Simulation summary

* Th2SnS5 [Pbam]: r2SCAN+rVV10 formation enthalpy -1.73 eV atom⁻¹
* Lu2Ru3Zn3 [R-3m]: r2SCAN meta-GGA formation enthalpy -0.20 eV atom⁻¹
* Lu4Hf4Ni2Al9 [P-6m2]: r2SCAN meta-GGA formation enthalpy -0.51 eV atom⁻¹
* Mn2NiSn6 [I4/m]: r2SCAN meta-GGA formation enthalpy 0.01 eV atom⁻¹
* Sr2GaOsO6 [P4/mmm]: r2SCAN meta-GGA formation enthalpy -2.28 eV atom⁻¹
* SCl3F3 [I-4]: r2SCAN+D4 formation enthalpy -1.03 eV atom⁻¹
* BaMgH4 [Cmcm]: HSE06 hybrid DFT formation enthalpy -0.46 eV atom⁻¹
* NaPa(AsO4)2 [I-4]: r2SCAN meta-GGA formation enthalpy -2.20 eV atom⁻¹
* BaCoO2 [P21/c]: r2SCAN+U formation enthalpy -2.07 eV atom⁻¹
* CaCd2Sb2 [P-3m1]: r2SCAN+rVV10 formation enthalpy -0.58 eV atom⁻¹
* BaGeAs2 [I-42d], no spin: DFT (PBE) formation enthalpy -0.58 eV atom⁻¹
* ordered Mg0.5Zn0.5Te [R3m]: HSEsol formation enthalpy -0.78 eV atom⁻¹